Simulation summary

4H-SiC, Cu(C), on the 2a site with 4 Si neighbours at a mean 1.89 Å
functional: DD-RSH-CAM
nearest-neighbour distance d_NN of Cu (neighbour: Si), charge +3: 2.28 Å
displacement of Cu from the lattice site in charge state +3: 0.55 Å
nearest-neighbour distance d_NN of Cu (neighbour: Si), charge +2: 2.17 Å
displacement of Cu from the lattice site in charge state +2: 0.30 Å
nearest-neighbour distance d_NN of Cu (neighbour: Si), charge +1: 2.16 Å
displacement of Cu from the lattice site in charge state +1: 0.22 Å

diamond cubic Si, Cu(Si)
functional: DD-RSH-CAM
nearest-neighbour distance d_NN of Cu (neighbour: Si), charge -2: 2.25 Å
displacement of Cu from the lattice site in charge state -2: 0.02 Å

FeSi-type RuSi in P213, interstitial Cu
functional: DD-RSH-CAM
nearest-neighbour distance d_NN of Cu (neighbour: Si), charge +1: 2.08 Å
nearest-neighbour distance d_NN of Cu (neighbour: Si), charge 0: 2.08 Å